Q: What does r²SCAN give for Ge2 Si1 Ti3 Zr3 (P-62m)?
A: The cell volume per atom is 17.9 Å³/atom.

Q: What does HSE06 give for the (111) surface of Sc2Ir6B (Fm-3m) (4.6 Å film)?
A: The calculated electronic band gap is 0.00 eV.

Q: What does HSE06 give for a sulfur-on-tellurium substitution (S$_{Te}$) in Sn3 Te1 (P4/mmm) (on 1 of 8 sublattice sites)?
A: The ΔE$_{sub}$ is -0.20 eV.

Task: estimate the HISS result for As1 Mn1 O1 Sc1 (P4/nmm).
Answer: maximum atom-resolved spin moment 4.312 Bohr magnetons

Q: What does r²SCAN give for the (0001) facet of Ag3 In1 (P6$_{3}$/mmc) (film thickness 9.5 Å)?
A: The mean NN distance is 2.942 Å, the film thickness (nucleus to nucleus) is 7.662 Å and the minimum nearest-neighbour distance is 2.934 Å.

Q: What does LDA give for the (110) facet of Ni4 Ti1 (I4/m) (film thickness 11.9 Å) (remark: doubtful: it includes the strain energy of another functional's geometry)?
A: The surface energy is 2.88 J/m^2.

Q: What does PBEsol give for As3 Bi1 Ce2 Li6 (Cm)?
A: The E$_{f}$ is -0.84 eV atom⁻¹.

Q: What does rVV10 give for a nanosheet of Hg1 Se2 Te1 (C2/m) (layer count 1)?
A: The E$_{f}$ is 0.17 eV atom⁻¹.